Formula	Symmetry	Theory	Modulus of rigidity [GPa]	Young's modulus [GPa]
Ti4ON4	Cmcm	DFT (r2SCAN)	145	365
LiHgBi	Pnma	r2SCAN+D4	12	31
Sc₃Co₃Ge₂As	P6̄2m	DFT (r2SCAN)	78	194
Ti₃Mn₅Al	P6₃/mcm	DFT (PBEsol)	78	207